Computed values

At the SevenNet-l3i5 (machine-learned potential) level, As substituting for Pb in inverse perovskite Ba3PbO (Pm-3m) (1 in 7) shows a ΔE_sub of -0.5 eV.

At the vdW-DF level, the (001) surface of Ir5Rh4 (I4/mmm) (5.7 Å film) (remark: doubtful: it includes the strain energy of another functional's geometry) shows a surface formation energy of 2.6 J m-2.

According to r2SCAN, a Li(Zn) center in Ru2ZnAl3 (P4/mmm) (1 out of 4) (remark: doubtful) has a DOS within ~0.4 eV of EF of 0.309 states/eV per atom.

At the HSE06 level, the (10-10) Mg5Bi surface (R32) (t_film = 4.8 Å) (remark: doubtful: it includes the strain energy of another functional's geometry) shows a surface formation energy of 0.6 J m-2.

According to WC, the (10-10) Ru2RhAl3 surface (P-3m1) (t_film = 18.2 Å) (remark: doubtful: it includes the strain energy of another functional's geometry) has a surface formation energy of 3.0 J m-2.

According to r2SCAN, the (1 0 0) La2TaN3O surface (Immm) (t_film = 5.9 Å) has an ionization energy of 2.8 eV.

According to evGW@r²SCAN, a neutral V(Se) center (next to 1 Cd and 3 Hg) in BeCdHg6Se8 (P-42m) (simulation box of 32 atoms) has a computed maximum gap around the Fermi energy of 0.988 eV and a computed gap between the highest occupied and lowest unoccupied levels of 0.988 eV.

At the HSE06 level, a Ni(Au) center in AuGa (Pnma) (1 out of 16) shows a ΔE_sub of -0.3 eV.